Within ωB97M-V//r2SCAN+rVV10, InMe3 adsorbed on Ge(111), with one H on each top Ge atom (coverage 0.80 per nm², intact) (remark: not checked against measurements; at best metastable, as a reacted form is lower in r2SCAN+rVV10) is found to have an adsorbate binding energy Eb (more negative = stronger binding) of -0.44 eV.
a bilayer of GaSe-type Ga2SeTe (Te-Ga-Ga-Se from the bottom) on GaSe-type Ga2SeTe (Se-Ga-Ga-Te from the bottom) sliding from AbbA BaaB to AbbA CbbC stacking (stacking written from the bottom layer up, anion sites capitalized) was studied in rev-vdW-DF2 (remark: not checked against measurements), where its lattice constant a (taken from the isolated layer and kept fixed) equals 3.945 Å.
Within TASK on r2SCAN geometries, Bi-doped Si3Ge (P-4m2, 0.521% of Si sites substituted, 1.9×10²⁰ cm⁻³) (ordered alloy, periodic neutral dopants, 2Si+2Ge neighbor site, undoped r2SCAN lattice parameters, site sym. mm2, w/o SOC) (remark: not checked against measurements; another form is close in energy, and other methods may prefer it; the sampled k-points may miss some valleys) is found to have an εF − εc of 0.251 eV.
Within PBEsol on HSE06 geometries, the vacancy–Ti complex (V_O–Ti_Zr) in monoclinic ZrO2 in P21/c, No. 14 (charge +1, spin 1/2, on the O site with 3 Zr at a mean 2.09 Å, about C1 symmetry, nucleus: Zr with 6 O at 2.00 to 2.25 Å, 3.59 Å from the atom with the most spin) (remark: hardly checked against measurements for such a metal; the isotropic part lacks core polarization) is found to have a ⁹¹Zr anisotropic hyperfine coupling constant b (A∥ = a + 2b) of -2.31 MHz.
Within r2SCAN+rVV10, an α-In2Se3-type monolayer of In2SeTe2 (Te-In-Se-In-Te from the bottom) (uniform polarization reversal at fixed lattice, starting with the fourfold metal below and sixfold above, s is the path length over all atoms) (remark: not checked against measurements) is found to have a z of the middle anion minus the mean metal z at s = 2.03 Å of 0.11 Å and a z of the middle anion minus the mean metal z at s = 2.34 Å of 0.00 Å.
the reaction CoCp(CO)2* → Co(cyclo[CCHCHCHCH])(CO)2* + H* on Co(0001) was studied in harmonic transition-state theory on r2SCAN+rVV10//rev-vdW-DF2 (remark: the same calculation in rev-vdW-DF2 missed its lab check on barriers; a ligand is bound by another atom than usual; its magnetic state may differ from rev-vdW-DF2's; an adsorbate's ring lies on the surface, and has nearly left its metal; a lower path, on which other bonds change too, may exist), where its log10 of the reverse rate constant in s⁻¹ at 300 °C, per site at unit coverages equals 4.8.
Within r2SCAN molecular dynamics, the recoil ejection of F from the surface of m-HfO2(-111) surface, modified from bare by replacing O with 2 F (0.8 nm⁻²) (1.31 nm² slab at 0 K, outermost F launched along the outward normal, 3 bonds to substrate Hf) (remark: not checked against measurements) is found to have an outward kinetic energy of the emitted fluorine atom far from the surface, estimated for a recoil of 8.323 eV of 0.55 eV and an outward kinetic energy of the emitted fluorine atom far from the surface, estimated for a recoil of 10.14 eV of 2.37 eV.
A substrate-free layer, 1.14 nm thick, parallel to the (001) plane of TaP in I41md, No. 109 (8-atomic-layer asymmetric slab, ordered N adsorption on the Ta-terminated top side at 9 × 10¹⁴ atoms/cm², 300 K, conduction along the high-conductance in-plane <100> axis) was studied in PBEsol on rescaled r2SCAN geometries (remark: not checked against measurements), where its ballistic conductance per unit width at E − EF = -0.2 eV equals 8.44 G₀/nm, its ballistic conductance per unit width at E − EF = -0.1 eV equals 8.25 G₀/nm, its ballistic conductance per unit width at E − EF = +0.1 eV equals 4.43 G₀/nm and its ballistic conductance per unit width at E − EF = +0.2 eV equals 3.81 G₀/nm.
magnesium diffusion along the Σ5 (310)[001] symmetric tilt grain boundary in fcc rhodium was studied in DFT-PBEsol (remark: the same calculation in r2SCAN missed its lab check), where its Q ∥ [1-30] (incl. any defect formation) equals 2.03 eV.
Within r2SCAN ΔSCF on HSE06 geometries, a Si atom (bonded to 4 C at 1.88 to 1.91 Å; 4.5 Å from the defect's centre; 6.8 Å into the 4H-SiC from the interface) at interstitial H (charge +1; 4.8 Å into the 4H-SiC from the interface) in a stack of SiO2/4H-SiC(11-20) system with nitrogen incorporation (remark: atoms' shifts narrowly missed their lab check; one small model of the interface; the frozen core made Si's shifts 12% too large in test molecules) is found to have a Si 2p binding energy shift with respect to the same atom without the defect of 0.38 eV.
An O atom (bonded to 3 Ga; 3.30 Å from the defect) at an O vacancy (charge 0; the missing O was bonded to 3 Ga; nearest metals Ga at 1.4 Å, Ga at 1.7 Å, Ga at 2.5 Å, Ga at 3.3 Å and Ga at 3.4 Å) in amorphous Ga2O3 was studied in LAK on r2SCAN geometries (remark: such values missed their lab check; a learned potential made the glass), where its nuclear quadrupole coupling constant C_Q of ¹⁷O equals 6.48 MHz.
Within DFT-r2SCAN, the W_Si substitutional defect at the coincidence-site-lattice interface of Si-terminated CoSi2(111) and Ru(0001) (Γ = 1/0.86 atoms/nm², 7:13 interface supercell, twisted by 5.2°, Ru lattice strained 2% and 2%) (remark: this method missed its lab check; an idealized interface, with no sites tried inside the Ru; the conductor would break within itself first) is found to have a Rice-Wang strengthening energy per solute atom (positive = strengthening, negative = embrittling), solute remaining on the CoSi2 surface of -0.34 eV and a change in work of separation per unit area, solute on the CoSi2 fracture surface of -0.06 J/m2.
The reaction Hf* + F* + HCOOH(g) → Hf(HCOO)* + HF(g) at a top Hf atom (originally bonded to 6 F; already out on the surface, 6.3 Å from its lattice site) on HfO2(-111) (monoclinic, fluorinated surface, 18.3 F/nm²) (with surface reconstruction, 1.31 nm² surface cell) was studied in ωB97M-V//r2SCAN+rVV10 (remark: not checked against measurements; includes a rearrangement of the surface; the surface has many rebuilt forms, and lower ones may exist; the surface is metastable, as it has a lower form), where its ligand uptake energy (negative = exothermic) equals -0.45 eV.
an oxygen vacancy (V_O) in the vicinity of the β-Ga2O3(010)/amorphous SiO2 interface (interface 1, depth 3.1 Å into a-SiO2, 2 silicon neighbors) was studied in DFT-HSE06 (remark: one site in one model; a nearby site is lower; a lower state of another sort isn't counted; this method missed its lab check), where its effective Hubbard correlation energy U of the defect at charge +1 equals -1.97 eV.
Within PBE0-D3(BJ)/SMD//B3LYP-D4 with no outer waters, the aqueous conversion of [CuBr2(H2O)3] (square pyramidal, doublet) to [CuBr2(H2O)2] (square planar, doublet) (balanced with H2O(l)) (remark: not checked against measurements) is found to have a standard-state Gibbs free energy change (25 °C) of -1.6 kJ mol⁻¹.
Within DFT-PBEsol, a single S adatom on Nb(110) (remark: the same calculation in r2SCAN+rVV10 missed its lab check on barriers) is found to have a lowest hopping diffusion barrier of 0.659 eV.